DFT results

Sc2GeSe [P63/mmc] by PBEsol => DOS near EF (about ±0.2 eV) 0.297 states/eV per atom
W3Zn [Pm-3n], at the lattice parameters of Nb3Zn by HSEsol => DOS near EF (about ±0.2 eV) 0.280 states/eV per atom
HfTi2ZrN4 [P3m1], at the lattice parameters of HfTi2MoN4 by LDA => DOS near EF (about ±0.2 eV) 0.336 states/eV per atom
VSe2 [P42/mnm] by PBEsol => DOS near EF (about ±0.2 eV) 0.860 states/eV per atom, spin polarisation in the vicinity of the Fermi level 16.18 %, maximum spin magnetic moment on a single atom 0.239 μB
MgTi5 [P-6m2] by PBEsol => DOS near EF (about ±0.2 eV) 1.023 states/eV per atom, polarization-averaged intraband plasma energy 3.030 eV, in-plane Drude plasma frequency 3.558 eV, Drude plasma energy ħω_p along the c axis 1.493 eV, directionally averaged resistivity–mean free path product 15.69 10⁻¹⁶ Ω m², basal-plane ρλ 11.61 10⁻¹⁶ Ω m²
AlBAsSb [Pmm2] by PBEsol => DOS near EF (about ±0.2 eV) 0.078 states/eV per atom, isotropic shear modulus μ (Hill approximation) 47.54 GPa, Hill Young's modulus EH 119.2 GPa, ν_VRH 0.254, Vickers hardness (empirical model) 7.178 GPa, polycrystalline longitudinal elastic wave velocity vl 5.523 km/s
Ti2In [P63/mmc] by rMS-RPBEl => DOS near EF (about ±0.2 eV) 1.275 states/eV per atom
TiTaMo2 [F-43m] by HSE06 => DOS near EF (about ±0.2 eV) 0.924 states/eV per atom, Fermi-surface average of vF 6.107 10⁵ m/s
Nb4Co3Ir [I4/mmm], ε_[110] = -3%, uniaxial by MGGAC => DOS near EF (about ±0.2 eV) 0.963 states/eV per atom
VMoNbS6 [Cm], biaxially strained by +2% in the (001) plane by MGGAC => DOS near EF (about ±0.2 eV) 0.411 states/eV per atom
MoTeS4 [P2/m] by r2SCAN => DOS near EF (about ±0.2 eV) 0.176 states/eV per atom, spin polarisation in the vicinity of the Fermi level 99.71 %, maximum spin magnetic moment on a single atom 1.755 μB
Na2TiCrS4 [P2/m] by SCAN => DOS near EF (about ±0.2 eV) 0.169 states/eV per atom, spin polarisation in the vicinity of the Fermi level 95.47 %, maximum spin magnetic moment on a single atom 3.065 μB
ZrWGe [P-62m], at the lattice parameters of TiWGe by HSE03 => DOS near EF (about ±0.2 eV) 0.734 states/eV per atom
TiAl [P4/mmm] by HSE06 => DOS near EF (about ±0.2 eV) 0.514 states/eV per atom
Ti3Mo2 [R-3m] by r2SCAN => DOS near EF (about ±0.2 eV) 1.178 states/eV per atom
Sc2ZnAl [P4/mmm], biaxially strained by +2% in the (110) plane by r2SCAN => DOS near EF (about ±0.2 eV) 0.591 states/eV per atom, Fermi-surface average of vF 3.839 10⁵ m/s, E(ε) − E(0) 8.880 meV per atom, average of the two in-plane principal stresses (tension taken as positive) 3.557 GPa
CrTiWN3 [P3m1] by r2SCAN+rVV10 => DOS near EF (about ±0.2 eV) 0.398 states/eV per atom
Hf5AlC2 [P-6m2] by OFR2 => DOS near EF (about ±0.2 eV) 0.380 states/eV per atom
NbZrAg [I4mm], at the lattice parameters of HfZrAg by PBEsol => DOS near EF (about ±0.2 eV) 1.420 states/eV per atom, Fermi-surface average of vF 2.510 10⁵ m/s, polarization-averaged intraband plasma energy 4.134 eV, in-plane Drude plasma frequency 4.268 eV, Drude plasma energy ħω_p along the c axis 3.853 eV, directionally averaged resistivity–mean free path product 9.107 10⁻¹⁶ Ω m²
Mg2LuAg [F-43m] by PBEsol => DOS near EF (about ±0.2 eV) 0.595 states/eV per atom, Fermi-surface average of vF 4.918 10⁵ m/s, isotropic shear modulus μ (Hill approximation) 25.82 GPa, Hill Young's modulus EH 67.56 GPa, C11 73.33 GPa, C12 51.46 GPa
AgAuO2 [Pmmm] by rMS-RPBEl => DOS near EF (about ±0.2 eV) 0.177 states/eV per atom, Fermi-surface average of vF 2.916 10⁵ m/s
CaCuF6 [R-3], (0001) plane strained biaxially by +1.6%, remaining dimensions unchanged by PBEsol (remark: doubtful: the average over energy may be far from the value at the Fermi level itself, and can even change the other way) => DOS near EF (about ±0.2 eV) 0.665 states/eV per atom
TaVIr2 [I-4m2] by r2SCAN+rVV10 => DOS near EF (about ±0.2 eV) 0.741 states/eV per atom, Fermi-surface average of vF 3.582 10⁵ m/s
CdMoN2 [P63mc] by MS1 => DOS near EF (about ±0.2 eV) 0.139 states/eV per atom
Sr2Rh2GeSi [P4mm] by HSE06 => DOS near EF (about ±0.2 eV) 0.421 states/eV per atom
Y3Au2In [P4/mmm], +1% biaxial strain in the (100) plane by PBEsol => DOS near EF (about ±0.2 eV) 0.667 states/eV per atom, E(ε) − E(0) 1.282 meV per atom, average of the two in-plane principal stresses (tension taken as positive) 0.965 GPa
HfAuSn [F-43m] by r2SCAN => DOS near EF (about ±0.2 eV) 0.639 states/eV per atom, Fermi-surface average of vF 4.784 10⁵ m/s, polarization-averaged intraband plasma energy 4.410 eV, directionally averaged resistivity–mean free path product 13.38 10⁻¹⁶ Ω m²
Ta3Rh [Pm-3n] by LAK => DOS near EF (about ±0.2 eV) 0.392 states/eV per atom
SrZn2In [F-43m], at the lattice parameters of SrMg2In by LDA => DOS near EF (about ±0.2 eV) 0.451 states/eV per atom
IrSnTe4 [C2/m] by r2SCAN+SOC => DOS near EF (about ±0.2 eV) 0.394 states/eV per atom
A15 Mo3Al [Pm-3n] by LDA => DOS near EF (about ±0.2 eV) 0.411 states/eV per atom
NbTi2SiC4 [P3m1] by r2SCAN => DOS near EF (about ±0.2 eV) 0.439 states/eV per atom